With r²SCAN with HSE06 band edges, we obtain for Cr on Y's site in YPS4 (I41/acd) (site 8a at 0 0.25 0.38) (remark: further charges may be stable) an unpaired electron number in the q = 0 state of 3, an unpaired electron number in the q = -1 state of 4 and an unpaired electron number in the q = -3 state of 4.